Within optB88-vdW, Sc_{Zr} in tetragonal Zr2AuGe2 in P4/mbm (sublattice concentration 1/12) is found to have a density of states within about 0.4 eV of the Fermi level of 0.410 states/eV per atom. tetragonal AgSbH4F2 in I4/mmm was studied in rSCAN, where its density of states within about 0.4 eV of the Fermi level equals 0.076 states/eV per atom. Au substituting for Ag in Co3Ag in P-6m2 (1 in 9) was studied in GGA-PBEsol, where its density of states within about 0.4 eV of the Fermi level equals 0.966 states/eV per atom, its spin polarisation near the Fermi level equals -56.42 %, its net spin moment of the cell equals 41.99 μB and its largest spin moment on one atom equals 1.644 μB. Within GAM, Al_{Ge} (next to 1 Si and 3 Sn) in rhombohedral Sn7Ge2Si5 in R3m (sublattice concentration 1/6) is found to have a density of states within about 0.4 eV of the Fermi level of 0.109 states/eV per atom. trigonal Mo7CrN8 in P3m1 was studied in GGA-PBEsol, where its density of states within about 0.4 eV of the Fermi level equals 0.434 states/eV per atom. V_{Al}^× (site 1 of 2) in orthorhombic V12Al3Sn in Pmmm (32 atoms per supercell) was studied in r²SCAN, where its density of states within about 0.4 eV of the Fermi level equals 1.216 states/eV per atom. tetragonal ZrAuAl2 in P4/mmm was studied in rVV10, where its density of states within about 0.4 eV of the Fermi level equals 0.405 states/eV per atom. Within r²SCAN, V_{Zn}^× in hexagonal LaAg3Zn2 in P6/mmm (36 atoms per supercell) is found to have a density of states within about 0.4 eV of the Fermi level of 0.560 states/eV per atom. Zn_{Rh} in fcc Rh (sublattice concentration 1/27) was studied in BEEF-vdW, where its density of states within about 0.4 eV of the Fermi level equals 1.559 states/eV per atom. orthorhombic InGa3N2As2 in Cmm2 was studied in vdW-DF2, where its density of states within about 0.4 eV of the Fermi level equals 0.134 states/eV per atom. Within HSE, V_{Rh}^× in tetragonal RhPtCu2 in P4/mmm (32 atoms per supercell) is found to have a density of states within about 0.4 eV of the Fermi level of 0.824 states/eV per atom. Within r2SCAN+rVV10, Mn_{Hf} (site 2 of 2) in tetragonal Hf3TaRu4 in P4/mmm (sublattice concentration 1/12) is found to have a density of states within about 0.4 eV of the Fermi level of 0.406 states/eV per atom, a spin polarisation near the Fermi level of 10.27 %, a net spin moment of the cell of 5.327 μB and a largest spin moment on one atom of 4.196 μB. Within r²SCAN, Si_{i}^× in tetragonal Ca2Pt3NiSi4 in P-4m2 (30 atoms per supercell) is found to have a density of states within about 0.4 eV of the Fermi level of 0.379 states/eV per atom. As_{S} (site 2 of 3) in orthorhombic WVS3Se in Imm2 (sublattice concentration 1/12) was studied in r²SCAN, where its density of states within about 0.4 eV of the Fermi level equals 0.237 states/eV per atom, its spin polarisation near the Fermi level equals 16.07 %, its net spin moment of the cell equals 4.35 μB and its largest spin moment on one atom equals 1.091 μB. K substituting for Ba (next to 1 Cu and 3 Ga) in Ba8CuGa2 in C2/m (6.25% K) was studied in r²SCAN, where its density of states within about 0.4 eV of the Fermi level equals 0.957 states/eV per atom. Within r²SCAN, V_{Co}^× (site 2 of 5) in orthorhombic Co7Ge in Pmm2 (32 atoms per supercell) is found to have a density of states within about 0.4 eV of the Fermi level of 0.820 states/eV per atom, a spin polarisation near the Fermi level of -63.28 %, a net spin moment of the cell of 46.48 μB and a largest spin moment on one atom of 1.980 μB.